V3W intermetallic in Fm-3m by SOGGA (remark: without LO-TO splitting) -> highest zone-center phonon 293 cm-1
CrP (chromium monophosphide) in I4_1md, in the unit cell of VP by DFT-r2SCAN (remark: doubtful; without LO-TO splitting) -> highest zone-center phonon 379 cm-1